Calculated properties

| Formula | Space group | Case | Method | Remark | Result |
|---|---|---|---|---|---|
| dissociative (e,2e) reaction of gas-phase NbO₂Br leading to neutral NbOBr and the O⁺ ion | - | - | CCSD(T)//ωB97X-D3(BJ) | not checked against measurements; a large triples correction | E_th (thermochemical, 0 K) 20.37 eV |
| gas-phase dissociative electron attachment e⁻ + Pt(allyl)2 → Pt(allyl) + allyl⁻ | - | - | r2SCAN-D4//ωB97X-D3(BJ) | not checked against measurements | E_th (thermochemical, 0 K) 3.53 eV |
| amorphous In-Ga mixed oxide with a molar In-to-Ga ratio of 1:2 | - | O atom (bonded to 2 In and 2 Ga; 3.73 Å from the defect) at interstitial H (charge +1; as a hydroxyl; nearest metals Ga at 2.4 Å, Ga at 2.4 Å, Ga at 2.7 Å, Ga at 2.8 Å and Ga at 3.0 Å) | HSE06 on r2SCAN geometries | such values missed their lab check; a learned potential made the glass; includes a lasting rearrangement of the glass | ¹⁷O quadrupolar coupling constant C_Q 3.75 MHz |
| low-density amorphous InGaZnO₄ (4.75 g/cm³) | - | In atom (bonded to 6 O at 2.06 to 2.36 Å), non-defective cell, melt-quench realization 3 | DFT-r2SCAN | such values missed their lab check, which had only other elements; a learned potential made the glass | QCC C_Q for In-115 -201 MHz; asymmetry parameter η of the electric field gradient tensor 0.77 |
| w-AlN | - | silicon on the aluminum site, charge state +1, free-carrier scattering neglected, defect concentration 1 × 10²⁰ cm⁻³, directionally averaged | PBEsol (partly with r2SCAN force constants) + T-matrix and Boltzmann transport | the same calculation in r2SCAN missed its lab check on dopants that give free carriers; the defect's scattering is probably a little low | phonon thermal conductivity at 300 K with defect-induced force-constant changes but no mass difference 276 W/m-K |
| monoclinic (P21/c) ZrO2 with Al on 12.5% of the cation sites, Ti on 6.25% of the cation sites and compensating vacancies on 3.12% of the O sites | - | stress-free, one quasi-random Zr26Al4Ti2O62 cell | r2SCAN+rVV10 | not checked against measurements | orientationally averaged ε_∞ 4.68 |
| amorphous phase of In-Ga-Zn-O with 3:1:2 cation stoichiometry | - | O atom (bonded to 2 In and 1 Zn at 1.98 to 2.21 Å), non-defective cell, melt-quench realization 1 | DFT-r2SCAN | such values missed their lab check; a learned potential made the glass | ¹⁷O quadrupolar coupling constant C_Q 3.75 MHz; asymmetry parameter η of the electric field gradient tensor 0.58 |
| wurtzite GaN | P63mc | H on N's site | DFT-HSE06 | - | highest stable defect charge state 2 e; lowest stable charge state 0.00 e |
| amorphous SiO₂ with 4.1×10¹⁴ OH/cm² | - | reaction C4H10O3P* + H2 → BuPO3H2 + H* at a full inhibitor layer of butylphosphonic acid (bound by BuPO3H2 + OH* → PC4H10O3* + H2O; 3.4 per nm²), 10 Pa gas pressure, 1.45 nm² cell | transition-state theory on ωB97M-V//r2SCAN+rVV10 | r2SCAN+rVV10 missed its lab check on layers' densities and losses; one patch of a glass that a learned potential made; the loss may only thin the layer; the slab has a lower form | common logarithm of the net per-site reaction rate in s⁻¹ at 150 °C, competition from other reactions ignored -17.5; common logarithm of the net per-site reaction rate in s⁻¹ at 250 °C, competition from other reactions ignored -14.0; common logarithm of the net per-site reaction rate in s⁻¹ at 350 °C, competition from other reactions ignored -11.6; common logarithm of the net per-site reaction rate in s⁻¹ at 450 °C, competition from other reactions ignored -9.9 |
| Cu(111) (clean surface) | - | 1,3-diisopropylimidazol-2-ylidene adsorbed, 10 Pa gas pressure, 1.48 nm² cell | transition-state theory on rev-vdW-DF2//r2SCAN+rVV10 | this method missed its lab check on desorption | log₁₀ of the equilibrium fractional surface coverage of the undissociated molecule at 250 °C, reactions excluded 0.0 |
| m-HfO₂ | - | tin on the hafnium site paired with magnesium on the hafnium site, charge 0, atom: Sn with 6 O at 2.02 to 2.22 Å, part of the defect | HSE06 ΔSCF on r2SCAN geometries | such values missed their lab check, which had only other elements | Sn 3d core-level shift with respect to Sn_Hf in the 0 charge state 0.25 eV |
| reaction cyclo[CH2CH2CHCHCH]* → CpH* + H* on Si-terminated HfSi(210) (axes b < c < a) | - | - | harmonic transition-state theory on rev-vdW-DF2 | this method missed its lab check on barriers | log10 of the forward rate coefficient in s⁻¹ at 200 °C 7.6; log10 of the forward rate coefficient in s⁻¹ at 300 °C 8.6; log10 of the forward rate coefficient in s⁻¹ at 400 °C 9.3; lg(k_rev/s⁻¹) at 300 °C, site-normalised, unit coverages 8.2 |
| an isolated pair of neutral Rb and W atoms | - | lowest electronic state found, spin-unrestricted | scalar-relativistic r2SCAN | - | net number of unpaired electrons at 1.4 Å 3; net number of unpaired electrons at 1.5 Å 3; net number of unpaired electrons at 1.6 Å 3; net number of unpaired electrons at 1.8 Å 5; net number of unpaired electrons at 2 Å 5; net number of unpaired electrons at 2.2 Å 5 |
| ferroelectric Pca2_1 Hf₀.₅Zr₀.₅O₂(001) film sandwiched between W(110) electrodes under short-circuit conditions | - | 8 cation planes thick, ordered alloy, bcc W strained to fit the film, abrupt single-domain model, polarization counted from cubic fluorite, with 1/2 O removed for each outermost cation at its top interface, at the top electrode | LDA on r2SCAN+rVV10 geometries | the same calculation in r2SCAN+rVV10 missed its lab check; includes any change in the interface's bonding | change in the interfacial barrier E_C − E_F on ferroelectric switching (P away from minus toward the electrode) 0.50 eV |
| rutile-structured TiO₂ with Al-for-Ti and F-for-O substitutions (1 and 1, respectively, per 8-f.u. supercell) | - | monodomain (001) epilayer, +2% biaxial strain, most stable arrangement identified, sp. gr. Cm, ideal rutile crystal axes a ≤ b, constant-strain conditions at 0 K | DFT-PBEsol | the same calculation in r2SCAN+rVV10 missed its lab check; the cell is polar, so this may be a frozen ferroelectric's response; undoped rutile TiO2 comes out much too soft | smallest principal static dielectric constant ε_s,min 79.4; median eigenvalue of the static permittivity tensor ε_s 143; largest principal static dielectric constant 251 |
| hexagonal WC | P6̄m2 | manganese on the tungsten site, chemical potentials bounded by the elemental phases or spontaneous vacancy formation, competing compounds not considered | DFT-r2SCAN | not checked against measurements | solution energy of Mn under W-rich conditions, relative to bulk Mn 1.59 eV; solution energy of Mn under C-rich conditions, relative to bulk Mn 1.13 eV |
| monoclinic Hf₀.₅Zr₀.₅O₂, space group P21/c, doped with barium (3.12% of cation sites) and containing 1.56% compensating oxygen vacancies | - | in-plane cell vectors of the polar phase's (001) plane scaled by 0% biaxial strain, own orientation of lowest energy, one special quasi-random Zr₁₆Hf₁₅BaO₆₃ cell | r2SCAN+rVV10 | not checked against measurements | shortest pseudocubic lattice parameter 5.043 Å; intermediate pseudocubic lattice constant 5.272 Å; longest pseudocubic lattice parameter 5.272 Å |
| cubic SiC | F4̄3m | perfect a/2⟨110⟩ edge dislocation with a ⟨110⟩ line on {001}, Burgers vector 1/2⟨110⟩, line along ⟨110⟩, glide plane (001), core structure: 5/7 ring, dipole array with cores 15 Å apart | DFT-r2SCAN | not checked against measurements; the crystal between the cell's cores is strongly sheared | mean line energy of the C and Si cores, including core and elastic contributions 2.503 eV/Å; prelogarithmic factor Kb²/4π 1.234 eV/Å; mean dislocation formation volume per unit length for the C and Si cores 2.9 Å³/Å |
| one Xe atom on free-standing graphene with a six-atom hole (one ring) whose 6 rim atoms each carry one H | - | - | RPBE-D3(0) on r2SCAN+rVV10 geometries | r2SCAN+rVV10 missed its lab check on the few such cases measured | E(physisorbed system) − E(clean surface) − E(free adsorbate) -0.182 eV |
| Ru(0001) (clean surface) | - | reaction C6H6N* + NH3 → aniline + NH2* at a full inhibitor layer of aniline (bound by aniline → C6H6N* + ½ H2; 1.9 per nm²), 1.57 nm² of surface per supercell | r2SCAN+rVV10 | - | zero-point energy of the transition state less that of the separated reactants 0.00 eV |
| gas-phase dissociative electron attachment e⁻ + SnMe2(SiH3) → SnMe2⁻ + SiH3 | - | - | PBE0-D3(BJ)//ωB97X-D3(BJ) | not checked against measurements | E_th (thermochemical, 0 K) 0.92 eV |
| corundum-type Ga₂O₃ | - | phosphorus on the gallium site, 1e20 neutral defects per cm³ at 300 K, in the relaxation time approximation | HSE06 (partly with r2SCAN force constants) + T-matrix and Boltzmann transport | the same calculation in r2SCAN missed its lab check | frequency below which phonons contribute 50% of κ_L 2.4 THz; mean free path below which phonons carry 50% of the heat 57 nm |
| a-SiBCN (8 at.% H, Si₂₈B₂₄N₅₄C₈H₁₀ supercell) | - | reaction Si-N + NH3 → Si-NH2 + H-N of one molecule with one Si-N bond, breaking one 1.84 Å bond picked so that both TS and product lie low in energy, where the target Si has 4 bonds to N and the outgoing N has 3 to Si, the breaking one meeting the others at 108° and 129° | r2SCAN on r2SCAN+rVV10 geometries | the same calculation in r2SCAN+rVV10 missed its lab check on reaction energies; the glass is a bond-switching model; this glass's gap and easiest reactions may be those of defects | ΔE_rxn (vs. free molecule + empty glass, negative = favourable) -1.48 eV |
| tetragonal Pt₃Ga | P4/mbm | after r2SCAN structural relaxation | HSE06 + Boltzmann transport with a constant relaxation time | the same calculation in r2SCAN missed its lab check on Hall coefficients for a constant mean free path; the mean Hall coefficient's sign depends on the scattering that is assumed | ordinary R_H at 295 K (H ∥ a, low-field limit, negative if electron-like) 1.02 ×10⁻¹⁰ m³/C; ordinary weak-field Hall coefficient at 295 K with the field along the c axis (negative for electron-like carriers) 2.31 ×10⁻¹⁰ m³/C; ordinary Hall coefficient R_0 in the weak-field limit at 295 K, averaged over directions (negative for electron-like carriers) 1.45 ×10⁻¹⁰ m³/C |
| cubic Mo | Im3̄m | tensile loading in the [211] direction, uniaxial stress state | DFT-r2SCAN | - | dilatation at 15% applied strain in tension 5.5 %; dilatation at 17.5% applied strain in tension 6.5 %; dilatation at 20% applied strain in tension 7.1 %; dilatation at 21.2% applied strain in tension 7.3 %; dilatation at 22.5% applied strain in tension 7.0 % |
| W at the Σ11 [11̄0] symmetric tilt grain boundary with (113) boundary plane in fcc Ir | - | substitutional solute on the Ir site, 8.16 atoms nm⁻² | r2SCAN + Landauer transport | this method missed its lab check on pure metals' clean boundaries; may not be converged | RA_doped − RA_clean 0.559 fΩ m²; resistance–area product (RA) 0.844 fΩ m²; average probability of electron reflection 63.2 %; areal Landauer conductance 0.7490 ×10¹⁵ S/m² |
| gaseous tetramethoxotitanium (Ti(OMe)4) | - | Ti atom (bonded to 4 O), free molecule | r2SCAN on r2SCAN+rVV10 geometries | - | ground-state QTAIM charge of Ti 2.23 e; QTAIM charge of Ti in the presence of the core hole, including the hole's charge 2.02 e |
| monoclinic ScAl₇N₈ | Cm | iron on the scandium site, alloy with ordered site occupancies | DD-RSH-CAM | - | closest iron–nitrogen distance, charge state +2 1.87 Å; Fe off-site displacement, q = +2 0.04 Å; closest iron–nitrogen distance, charge state +1 1.91 Å; Fe off-site displacement, q = +1 0.01 Å; closest iron–nitrogen distance, charge state 0 1.95 Å; Fe off-site displacement, q = 0 0.04 Å |
| O vacancy close to the SiO₂/GaN interface for the two polar orientations of GaN | - | 0.7 Å into the amorphous SiO2 from interface 1, the Ga face, (0001), of GaN against SiO2, total charge +1, reaction: H in the O vacancy → the vacancy + H on a nearby anion | r2SCAN + transition-state theory with a kT/h prefactor | one path at one site in one model; not checked against measurements | decadic logarithm of the forward rate constant in 1/s, corrected for zero-point energy, at 125 °C -14.8; decadic logarithm of the forward rate constant in 1/s, corrected for zero-point energy, at 400 °C -3.3; log10 k_−1 (k_−1 in s⁻¹, reverse step, ZPE-corrected) at 125 °C -5.4; log10 k_−1 (k_−1 in s⁻¹, reverse step, ZPE-corrected) at 400 °C 2.3 |
| bilayer ZrSe₂ in antiparallel alignment as it slides from the AbC AcB to the AbC BaC configuration | - | under -2% biaxial strain, stacking listed bottom to top, anions in uppercase | DFT (LDA) | not checked against measurements; rough, as the gap is nearly or fully closed | FK-model line energy of a shear stacking boundary 0.549 eV/nm; Frenkel-Kontorova tensile soliton energy 0.866 eV/nm; width of a tensile domain wall in the Frenkel–Kontorova model 6.52 nm |
| rearranged model of F-containing a-Al₂O₃ with HF adsorbed at an areal density of 1.8 nm⁻² | - | periodic surface cell, 1.11 nm² in area | r2SCAN+rVV10 | a rebuilt layer, which a real surface needn't reach; one patch of a glass that a learned potential made | initial-state mean Bader charge of the surface aluminum atoms that go on to bond 1 added F 2.59 e; average Bader charge on surface Al atoms with 1 added F, after surface modification 2.61 e; ⟨d⟩ before modification (intact back bonds to F and O, surface Al receiving 1 added F) 1.815 Å; post-modification mean length of intact back-bonds to F and O at surface Al sites with 1 added F 1.823 Å |
| wurtzite GaN with Sc on 33.3% of the cation sites | - | (0001) film at +2% biaxial strain, one quasi-random Ga32Sc16N48 cell | DFT (LDA) | not checked against measurements | electromechanical coupling factor kt² 21.6 % |